Co4PtMn3 (space group R3m)
functional: GGA-PBEsol
remark: doubtful
E$_{form}$: 0.09 eV/atom

trigonal Ti$_{4}$TaCrSi$_{4}$ (space group P3m1)
functional: GAM
remark: doubtful: it includes the strain energy of another functional's geometry
E$_{form}$: 0.24 eV/atom

cubic perovskite BaSiO$_{3}$ (space group Pm$\bar{3}$m)
functional: GGA-PBEsol
remark: doubtful: two programs disagree under PBEsol
E$_{form}$: -2.71 eV/atom
observed: BaSiO3 (orthorhombic, P212121): formation enthalpy = -1608 kJ/mol

tetragonal Ni$_{2}$PdAl (space group P4/mmm)
functional: WC
remark: doubtful: it includes the strain energy of another functional's geometry
E$_{form}$: -0.47 eV/atom

trigonal CsInBiH (space group P3m1)
functional: r2SCAN meta-GGA
E$_{form}$: -0.36 eV/atom

monoclinic TaMo$_{3}$S$_{5}$Te$_{3}$ (space group Pm)
functional: r²SCAN+D3(BJ)
E$_{form}$: -0.80 eV/atom

Ga5N3As2 (space group Cm)
functional: RPA@r²SCAN
E$_{form}$: -0.30 eV/atom

monoclinic ScInTa$_{2}$O$_{8}$ (space group P2)
functional: r2SCAN meta-GGA
E$_{form}$: -3.08 eV/atom